DFT results

compound & system & theory & remark & ¹¹⁵In NMR quadrupolar coupling parameter C_Q [MHz] & quadrupole asymmetry parameter η \\
\hline
a-InGaZnO$_{4}$ (cooling rate 3 K/ps) & In atom (with a share of the trapped electrons; neighbours O at 2.07, 2.15, 2.25 and 2.35 Å; nearest metal In at 2.80 Å; 2.66 Å from the defect) at interstitial H (charge -1; as a hydroxyl; nearest metals Ga at 2.4 Å, Ga at 2.5 Å, Zn at 2.5 Å, Ga at 2.6 Å and In at 2.7 Å) & LAK on r²SCAN geometries & such values missed their lab check, which had only other elements; a learned potential made the glass; metals trap two of the electrons, and in HSE06 such forms are almost never as stable as charge +1; includes a lasting rearrangement of the glass; the sign means little, as η is near 1 & -263 & 0.83 \\